Computed values

compound & space group & case & theory & computed minimum direct band gap [eV] & measured \\
\hline
Rh2O3(II)-type In2O3 & - & - & HSE06@PBE & 2.405 & In2O3 (Ia-3): band gap = 2.7 eV \\
Hg2Mg2S3Se & P3m1, trigonal & - & GW (G₀W₀@PBE) & 1.063 & - \\
GeSe & - & atomically thin sheet, +1.6% biaxial strain in its plane & PBEsol & 1.019 & - \\
Ge2HfO8Sn & Cmmm, orthorhombic & - & HSE06 & 3.637 & - \\
Cd3HgS2Se2 & Pmm2 & +1.5% biaxial strain in the (100) plane, other dimensions held & PBE+D3(BJ) & 0.267 & - \\
In2Ga5AlN8 & P3m1 & +0.8% biaxial strain in the (0001) plane & PBE+D3(BJ) & 0.571 & - \\
rock-salt CsH & - & - & r2SCAN & 2.668 & band gap = 4.4 eV (at zero pressure) \\
zinc-blende AlP & F-43m, cubic & - & HSE06 & 4.434 & smallest direct gap = 3.62 eV \\